DFT results

1. Ba₂CaS₃ in P3̄m1, No. 164: PET-OMAD-S (machine-learned potential) bulk modulus K 48 GPa
2. YScGa2N4 in C2/m: DFT-PBEsol computed minimum vertical band gap 1.730 eV
3. Zn₂SSe in P4̄m2, No. 115, biaxially strained by +2.4% in the (001) plane, cell otherwise fixed: DFT-PBEsol (remark: without LO-TO splitting) highest Γ-point phonon frequency 295 cm⁻¹
4. Ge3Si5 in I-42m: DFT-HSE06 a-axis length 5.522 Å, cell parameter along the c axis 11.04 Å, density 3.533 g/cc, mean NN distance 2.376 Å, mean interatomic distance between germanium and its 4 nearest neighbouring atoms 2.402 Å
5. Ba₂CuN₂ in I4/mmm, No. 139: DFT-r2SCAN (remark: doubtful: two programs disagree under PBEsol) c-axis Drude plasma frequency 0.269 eV, out-of-plane (c-axis) ρλ product 2091 10⁻¹⁶ Ω m²
6. Sn5GeSi3C in Cm, -4.5% biaxial strain in the (001) plane, other dimensions held: HSE12 computed energy gap 0.00 eV
7. Zr₂NbN₃ in Immm, No. 71: DFT-r2SCAN a-axis length 3.198 Å, lattice parameter b 4.519 Å, cell parameter along the c axis 9.639 Å, density 7.567 g/cc, mean NN distance 2.248 Å
8. In₃Ga₂AlN₆ in Pmm2, No. 25: DFT (LDA) computed energy gap 0.70 eV
9. NbCoGa₂ in P4/mmm, No. 123, ε = -3% along [100], all other strain components zero: PBEsol+DMFT highest long-lived on-site d-electron moment in the paramagnetic (PM) phase 0.293 μ_B, largest instantaneous d-electron local moment 1.706 μ_B, QP mass enhancement 1.488
10. Zn3Si in Cmmm, on the lattice of Cu3Si: DFT-HSE06 (remark: doubtful) ⟨vF⟩ 14.33 10⁵ m/s
11. Ag₂Cu₂TiTe₄ in I4̄2m, No. 121, +1.5% (001) biaxial strain: r2SCAN0 mean atomic volume 27.2 Å^3/atom
12. MgHfIrGa in F4̄3m, No. 216: DFT (LDA) Voigt–Reuss–Hill shear modulus 56.31 GPa, Young's modulus E in the Hill approximation 152.2 GPa, elastic constant C11 192.4 GPa, elastic constant C12 159.9 GPa, elastic constant C44 120.5 GPa